{"formula": "USb2", "sg": "P4/nmm, No. 129", "xc": "PBEsol", "remark": "not the ground state; doubtful: differences from other cells or methods may come from unequal k-meshes, smearings or other settings", "degree of spin polarisation around EF [%]": 82.69}
{"formula": "Co4SiGe", "sg": "Pmc21, No. 26", "xc": "MACE-MPA-0 (machine-learned potential)", "GH [GPa]": 89.60, "isotropic Young's modulus in the Voigt–Reuss–Hill (VRH) scheme [GPa]": 236.0, "Poisson's ratio from the Hill-averaged bulk and shear moduli": 0.317, "longitudinal sound velocity vl (polycrystalline) [km/s]": 6.318, "transverse wave speed cT in a polycrystalline solid [km/s]": 3.269, "Debye temperature from elastic constants [K]": 488.3}